DFT results

We ran r²SCAN on BaSr2ZnO4(130) [Cmcm] (terminated by half a plane of Zn over Ba) and found that its depth of empty surface states below the conduction band minimum is 0.51 eV and its direction-averaged surface stress (tensile positive) is 1.1 N/m.